Computed values

1. free-standing 2H-WS2 monolayer with an adsorbed Al atom: dielectric-dependent range-separated hybrid r2SCAN equilibrium charge state at midgap 1 e, maximum stable defect charge q_max 1 e, lowest stable charge state 0.00 e
2. WSe2 (2H, freestanding monolayer, 2% biaxial tension) with Ta in place of one W atom: dielectric-dependent range-separated hybrid r2SCAN (remark: a charge is only barely stable) equilibrium charge state at midgap -1 e, maximum stable defect charge q_max 1 e, lowest stable charge state -1 e
3. N on S's site beside N on S's site across the layer in free-standing monolayer 2H-MoS2: hybrid DFT (HSE06) (remark: a charge is only barely stable) equilibrium charge state at midgap 0.00 e, maximum stable defect charge q_max 0.00 e, lowest stable charge state -2 e